Calculations on NaTa(BO3)2 (P-3) with HSE06, of the electrons alone, at long wavelengths yield a birefringence of 0.239 and a refractive index of 1.642. Calculations on BAsO3 (Cc) with HSE06, on the structure from r2SCAN, of the electrons alone, at long wavelengths yield a refractive index in HSE06 of 1.690 and a birefringence in HSE06 of 0.191. Calculations on TlAs (Cmcm) with r2SCAN yield a formation energy of 0.01 eV/atom. Calculations on MoHg5Se2 (P-3m1) with r2SCAN+rVV10 yield a volume of 24.1 Å³/atom. With HSE06+D3, we obtain for TlOH (Cmc21) a volume of 16.9 Å³/atom. Calculations on Pb2ZnTeO6 (R3) with r2SCAN yield a density of 9.01 g/cm³, an energy above competing phases of 33 meV/atom and a cohesive energy of 3.94 eV/atom. Calculations on InSnSeCl (Pmn21) with r2SCAN yield a density-of-states mass of the electrons of 0.37 mₑ, an electron mass in the lightest direction of 0.14 mₑ, an electron mass in the heaviest direction of 0.45 mₑ, an electrons' distance to the next band at their edge of 0.86 eV, a density-of-states mass of the holes of 1.03 mₑ and a hole mass in the lightest direction of 0.16 mₑ. With r2SCAN, we obtain for Ca3V2O8 (C2/m) an electronic permittivity of 3.69, a lowest optical vibration at Γ of -54 cm⁻¹ and a highest vibration at Γ, with the longitudinal shift of 1011 cm⁻¹. With r2SCAN, we obtain for LaV2B6 (Immm) a volume of 10.0 Å³/atom. Calculations on SmMgCuAs2 (P63mc) (temperature: 300) with Boltzmann equation in PET-OMat, on a structure that the potential relaxed and DFT didn't yield a share of the lattice thermal conductivity that is tunnelling between modes at 300 K by the Boltzmann equation in a learned potential of 1 %, a share of the heat-carrying phonons' scattering that is by four-phonon collisions at 300 K by the Boltzmann equation in a learned potential of 6 % and a free path beyond which half of the heat is carried at 300 K by the Boltzmann equation in a learned potential of 51.4 nm. Calculations on BaSrTiO4 (I4mm) with r2SCAN+rVV10 yield a formation energy of -3.37 eV/atom. Measurements on BaSrTiO4 (phase not stated) find a formation enthalpy of -2276.1 kJ/mol. With HSE06, we obtain for AcTeBr (Pmmn) a computed band gap of 2.83 eV. Calculations on Zr3Tc2Ge3 (Cmcm) with r2SCAN, from the Fermi surface yield a mean plasma frequency of 1.81 eV. With r2SCAN, we obtain for half-Heusler ScPtSb (F-43m) a formation energy of -1.30 eV/atom. With r2SCAN, we obtain for cubic Na2WO4 an electronic permittivity of 2.73, a lowest optical vibration at Γ of 95 cm⁻¹ and a highest vibration at Γ, with the longitudinal shift of 942 cm⁻¹. With r2SCAN+rVV10, we obtain for Cs2ZnBr4 (Pnma) a density of 4.20 g/cm³, an energy above competing phases of -18 meV/atom and a cohesive energy of 2.99 eV/atom. With r2SCAN+rVV10, we obtain for Mn3SeS2 (P63/mmc) an electron effective mass of 1.09 m_e. With PBEsol, we obtain for Y3MgRu2 (P4/mmm) a rise of the phonon-limited resistivity with temperature at 300 K of 0.35 % per K. Calculations on Cs2KAl3F12 (R-3m) with r2SCAN yield a formation energy of -3.67 eV/atom. With an independent-particle absorption spectrum (r2SCAN+rVV10, shifted to HSE06's gap), we obtain for Li4CaSn4Te7 (P21/m) a birefringence at 589 nm of 0.944, a refractive index at 589 nm of 5.13 and a computed height of the onset of absorption above the band gap of 0.19 eV. With r2SCAN, we obtain for HfVSb (I4/mmm) a share of sunlight that a flat surface absorbs of 47 %, a plasmonic quality −ε1/ε2 at 532 nm of 0.00, a reflectance at 532 nm of 49 % and a transmittance of daylight through a film 10 nm thick of 26 %. Calculations on KSc2F7 (Cmmm) with HSE06 (remark: without LO-TO splitting) yield a highest zone-center phonon of 533 cm-1. With r2SCAN+rVV10, we obtain for Ba3In2P4 (C2/c) a density of 4.72 g/cm³, an energy above competing phases of -24 meV/atom and a cohesive energy of 3.93 eV/atom. Calculations on AgHgSbI6 (R3) with HSE06 with spin-orbit coupling yield a valley splitting of the valence edge in HSE06 of 0.000 meV and an excess of the least direct gap over the band gap with spin-orbit coupling in HSE06 of 0.18 eV.